Crystal & Case & Functional & Remark & Absorption cross-section at the only O K-edge peak [Mb] \\
\hline
low-density amorphous structure of InGaZnO₄ at 5.24 grams per cubic centimetre & O atom (neighbours Ga at 1.86 Å (which has 4 O), Ga at 1.87 Å (4 O), In at 2.23 Å (5 O)), undefected host, quenched structure no. 3, broadening width 1 eV, energies corrected to reproduce the experimental peak in ZnO & r2SCAN with half a core hole & not checked against measurements; a learned potential made the glass & 1.56 \\
amorphous 1:2:1 indium-gallium-zinc oxide & mean spectrum of 8 random O atoms, undefected host, quenched structure no. 1, broadening width 1 eV, energies corrected to reproduce the experimental peak in ZnO & r2SCAN with half a core hole & not checked against measurements; a learned potential made the glass & 1.06 \\